First-principles data

Formula; Method; Remark; Result
P4₂/mnm TiO₂(100) covered by P-3m1 La₂O₃(01-11); r²SCAN+rVV10; -; "separation work 1.22 J m-2; minimum atom–atom distance between film and substrate 1.73 Å; interfacial dipole -1.62 eV"
Pnma TaVO5(100) on P42/mnm TiO2(101); r²SCAN+rVV10; -; "separation work 0.579 J m-2; minimum atom–atom distance between film and substrate 1.81 Å; interfacial dipole 0.608 eV"
P4/mmm Ca₃BN₃(110) covered by Fm-3m Pt(111); r²SCAN+rVV10; this method failed a lab check: work of separation; separation work 2.00 J m-2
Pt(111) on SnO₂(100) (rutile type); r²SCAN+rVV10; this method failed a lab check: a work of adhesion's change between two substrates; "ideal work of separation (W_sep) 1.39 J m-2; Wad (capped at 2γ_metal) 1.39 J m-2; Young's contact angle 110 deg"
Fm-3m NbN(100) on Fm-3m Rb2TeCl6(100); r²SCAN+rVV10; this method failed a lab check: work of separation; separation work 0.401 J m-2
P6₃/mmc Ti₃AlC₂(0001) covered by P6₃/mmc PtSb(10-10); r²SCAN+rVV10; -; "separation work 3.42 J m-2; minimum atom–atom distance between film and substrate 2.57 Å; interfacial contact potential -0.211 eV"
P6₃mc AlN(10-10) covered by Fm-3m PbSe(100); r²SCAN+rVV10; -; "separation work 0.891 J m-2; minimum atom–atom distance between film and substrate 2.43 Å; interfacial dipole -0.199 eV"
Pnma Ca₃SiO(100) covered by Fm-3m Ca(110); r²SCAN+rVV10; this method failed a lab check: work of separation; separation work 1.05 J m-2
Fm-3m Pb(111) on Fm-3m K2PtCl6(111); r²SCAN+rVV10; this method failed a lab check: work of separation; separation work 0.439 J m-2
P6₃/mmc MoSe₂(0001) covered by R-3m NaHoS₂(10-14); r²SCAN+rVV10; -; "separation work 0.335 J m-2; minimum atom–atom distance between film and substrate 3.51 Å; interfacial dipole -0.0275 eV"
Fm-3m Au(111) covered by Fm-3m Cu(111); r²SCAN+rVV10; -; "separation work 2.87 J m-2; minimum atom–atom distance between film and substrate 2.50 Å; interfacial contact potential -0.348 eV"
Pnma GeSe(100) covered by P4₂/m La₂Pd₂O₅(111); r²SCAN+rVV10; -; "separation work 1.53 J m-2; minimum atom–atom distance between film and substrate 1.75 Å; interfacial dipole -0.805 eV"
Fm-3m Rh(111) on I41/amd WB(001); r²SCAN+rVV10; -; "separation work 5.47 J m-2; minimum atom–atom distance between film and substrate 2.14 Å; interfacial contact potential 0.638 eV"
P-43m Cu3VSe4(110) on P4mm BaTiO3(110), fit 2; r²SCAN+rVV10; -; "separation work 0.862 J m-2; minimum atom–atom distance between film and substrate 1.90 Å; interfacial dipole 0.314 eV"
F-43m InP(110) covered by Ama2 Sr₂SnS₄(100); r²SCAN+rVV10; -; "separation work 0.747 J m-2; minimum atom–atom distance between film and substrate 2.63 Å; interfacial dipole -1.66 eV"
I-42m Zr₃GeO₈(103) covered by Cmcm NiB(110); r²SCAN+rVV10; this method failed a lab check: work of separation; separation work 1.81 J m-2
F-43m GaAs(111)B covered by R-3m NaInSe₂(01-12), lattice match 3; r²SCAN+rVV10; -; "separation work 0.960 J m-2; minimum atom–atom distance between film and substrate 2.37 Å; interfacial dipole -0.589 eV"
Cmcm CaPtO₃(110) covered by Fm-3m KI(100); r²SCAN+rVV10; -; "separation work 0.637 J m-2; minimum atom–atom distance between film and substrate 2.61 Å; interfacial dipole -0.362 eV"
Cmcm Ta₃N₅(110) covered by Cmce Bi₂TeO₆(010); r²SCAN+rVV10; -; "separation work 1.79 J m-2; minimum atom–atom distance between film and substrate 2.03 Å; interfacial dipole -0.634 eV"
I4₁md NbP(101) covered by Pnma ZrPtGe(001); r²SCAN+rVV10; -; "separation work 3.19 J m-2; minimum atom–atom distance between film and substrate 2.33 Å; interfacial contact potential 0.00179 eV"
R-3m TlErS₂(0001) covered by Fm-3m Ag(111); r²SCAN+rVV10; this method failed a lab check: work of separation; separation work 0.511 J m-2
R-3 La₄Ti₃O₁₂(10-14) covered by Pm-3m TbMg(110), lattice match 4; r²SCAN+rVV10; this method failed a lab check: work of separation; separation work 1.82 J m-2
Sn(100) on Al-terminated Ti₃AlC₂(0001) (312 MAX type); r²SCAN+rVV10; -; "ideal work of separation (W_sep) 1.46 J m-2; Wad (capped at 2γ_metal) 1.19 J m-2; Young's contact angle 0 deg; interfacial separation 2.51 Å"
I-42d CuInS₂(110) covered by Fdd2 Sr₃P₄(110); r²SCAN+rVV10; -; "separation work 1.02 J m-2; minimum atom–atom distance between film and substrate 2.32 Å; interfacial dipole -1.59 eV"